Computed values

r2SCAN predicts that HfGe in Pnma has a bulk modulus B of 137 GPa.
PBEsol predicts that PtCoW2 in Pmmm has a bulk modulus B of 313 GPa.
PBEsol predicts that TiMnCl6 in R-3 has a bulk modulus B of 27 GPa.
MACE-MPA-0 (machine-learned potential) gives Co2PdFe2Mn in P4mm a bulk modulus B of 174 GPa.
PET-MAD-S 1.6 (machine-learned potential) predicts that chalcopyrite cadmium silicon arsenide has a bulk modulus B of 64 GPa.
MACE-MPA-0 (machine-learned potential) gives Zr3CdS in Cmcm a bulk modulus B of 110 GPa.
PBEsol gives Au3CoCa2 in C2/m a bulk modulus B of 95 GPa.
SevenNet-l3i5 (machine-learned potential) gives Mn2AlGa in P4/mmm a bulk modulus B of 122 GPa.
PBEsol gives AuPbTeF in P4/nmm (on the lattice of AgPbTeF) a bulk modulus B of 60 GPa.
LDA predicts that cubic Laves phase Pt2Pu has a bulk modulus B of 203 GPa.
PET-OMAD-S (machine-learned potential) predicts that BaSrZn2Si2 in P-6m2 has a bulk modulus B of 49 GPa.
PET-OMat-S (machine-learned potential) gives CsAsCl6 in F-43m (on the lattice of CsVCl6) a bulk modulus B of 6 GPa.
r2SCAN gives InAl5NAs5 in Pmm2 a bulk modulus B of 84 GPa.
r2SCAN gives Pd4AuLu in F-43m a bulk modulus B of 155 GPa.
PET-MAD-S 1.6 (machine-learned potential) predicts that Al2AuPd in Fm-3m has a bulk modulus B of 143 GPa.
r2SCAN predicts that GaAgMg2SeO3 in Cm has a bulk modulus B of 90 GPa.
PET-OMat-S (machine-learned potential) gives RhPdNi2Ga2 in P4mm a bulk modulus B of 160 GPa.
PET-MAD-S 1.6 (machine-learned potential) predicts that MgAl2Nb6C3 in Cc has a bulk modulus B of 157 GPa.
PET-OMat-S+D3(BJ) (machine-learned potential) predicts that HfSn4S4Se6 in P3m1 has a bulk modulus B of 33 GPa.
PBEsol predicts that Sn2MgSrSe4 in Cmmm has a bulk modulus B of 55 GPa.
PET-OMAD-S (machine-learned potential) gives Ta3HfCN2 in Imm2 a bulk modulus B of 272 GPa.
r2SCAN predicts that Co2PtAl4 in R-3m has a bulk modulus B of 166 GPa.
PBEsol gives RbFr3BrCl3 in Amm2 a bulk modulus B of 14 GPa.
MACE-MPA-0 (machine-learned potential) predicts that Ni6PtSn in P4/mmm has a bulk modulus B of 188 GPa.